{"compound": "BaLaAuTe3", "space_group": "No. 11", "method": "HSE", "calculated maximum gap around the Fermi energy [eV]": 0.961, "calculated energy of the lowest unoccupied state relative to the highest occupied state [eV]": 0.961}
{"compound": "Ru3Pt4NiAl4", "space_group": "No. 8", "system": "gold-for-platinum substitution (next to 3 Al and 5 Ru), 1-in-12 replacement", "method": "PET-OMAD-S (machine-learned potential)", "energy of substitution [eV]": 0.8}
{"compound": "TiIrAu", "system": "(100) film, about 13 Å thick (on the ordered crystal's own axes)", "method": "LDA", "DOS within ~0.2 eV of EF [states/eV per atom]": 0.839}
{"compound": "FrNa2Bi", "space_group": "No. 59", "method": "PET-MAD-S 1.6 (machine-learned potential)", "remark": "without LO-TO splitting", "maximum zone-center phonon frequency (no LO-TO splitting) [cm⁻¹]": 177}
{"compound": "W2Al", "system": "slab model of the (11-20) surface, ~13 Å thick ({110} of the parent cubic lattice), outermost Al replaced by Cu", "method": "GGA-PBEsol", "average nearest-neighbour interatomic distance [Å]": 2.629, "thickness between the outermost atoms [Å]": 10.89, "distance from a substituent to the closest unsubstituted atom of the slab [Å]": 2.664}
{"compound": "Hg2OS", "space_group": "No. 122", "method": "MACE-MPA-0+D3(BJ) (machine-learned potential)", "heat of formation [eV per atom]": -0.3}
{"compound": "CoNiSi(110) surface", "space_group": "No. 62", "system": "7.3 Å thick", "method": "HSE", "calculated band-gap energy [eV]": 0.0}
{"compound": "Rb3OI", "space_group": "No. 194", "method": "r²SCAN+D4", "calculated band-gap energy [eV]": 1.4}